First-principles data

## Si dangling bond (backed by three O) with As in place of the Si near the interface of SiO2 on Si0.75Ge0.25(001) strained to Si, 3.6 Å into the amorphous SiO2 from interface 2
HISS results
remark: one site in one model; not checked against measurements
passivation reaction energy (negative if exothermic) exchanging atoms with grey As and Si (Fermi level at mid-gap of Si0.75Ge0.25): 1.99 eV

## As-substituted Si dangling-bond site (two Si and one O back-bonds) near the HfSiO4/Si(001) interface, 0.6 Å into the Si from interface 2, the lower (001) face of Si against HfSiO4
HSE results
remark: one site in one model; not checked against measurements
passivation reaction energy (negative if exothermic) exchanging atoms with grey As and Si (Fermi level at mid-gap of Si): -0.09 eV